Computed values

formula & space group & case & theory & remark & result & lab value \\
\hline
B1 lithium fluoride & - & Pd$_{\mathrm{Li}}$, site fraction 1/27 & PBE0+D3(BJ) & - & theoretical largest eigenvalue gap in the neighborhood of the Fermi level 3.721 eV; theoretical highest occupied to lowest unoccupied eigenvalue gap 0.000 eV; total spin magnetic moment of the cell 1 Bohr magnetons; maximum local spin moment 0.789 Bohr magnetons & undoped LiF (Fm-3m): band gap 13.7 eV (single crystal, direct) \\
(110) cubic vanadium(III) nitride surface & F$\bar{4}$3m, #216 & d$_{slab}$ = 4.6 Å & r²SCAN+rVV10 & - & work function φ 4.29 eV & VN (Fm-3m): work function 3.56 eV \\
(110) full-Heusler TiFe$_{2}$Sn surface & - & d$_{slab}$ = 4.2 Å & PBEsol & doubtful & mean distance to the closest neighbouring atom 2.303 Å; slab thickness between the outermost nuclei 2.858 Å; shortest interatomic distance 2.206 Å & - \\
hexagonal Cs$_{3}$OI & P6$_{3}$/mmc, #194 & - & rSCAN & doubtful & m$_{h}$* (harmonic average over directions) 3.536 m₀ & - \\
monoclinic Al$_{4}$P$_{3}$As & Pm, #6 & neutral Va$_{\mathrm{As}}$ (site 1 of 2), 32-atom host supercell & PBEsol & doubtful & total spin magnetic moment of the cell 1 Bohr magnetons & - \\
monoclinic SnHfGe$_{2}$O$_{8}$ & P2, #3 & - & r2SCAN & doubtful & m$_{h}$* (harmonic average over directions) 1.520 m₀ & - \\
(11$\bar{2}$0) trigonal Pb$_{2}$SnSSe$_{2}$ surface & P3m1, #156 & d$_{slab}$ = 8.6 Å & PW91 & - & E$_{vac}$ − E$_{VBM}$ 4.54 eV & - \\
trigonal MgZnSe$_{2}$ & P3m1, #156 & - & PBEsol & - & total (electronic + ionic) dielectric constant 8.8 & - \\
(010) monoclinic AgAlSSe surface & Cc, #9 & d$_{slab}$ = 12.2 Å & PBE & - & CBM depth below vacuum 4.15 eV & - \\
In3As2Sb & P1 & neutral In vacancy (site 5 of 6), 24-atom cell & PBEsol & doubtful & total spin magnetic moment of the cell 0.027 Bohr magnetons; maximum local spin moment 0.004 Bohr magnetons & - \\
cubic Hf$_{3}$ScN$_{4}$ & Pm$\bar{3}$m, #221 & - & r2SCAN & - & atomic volume 11.5 Å3/atom & - \\
(11$\bar{2}$0) L11 PtPd surface & - & d$_{slab}$ = 7.0 Å & r2SCAN & - & work function φ 4.86 eV & - \\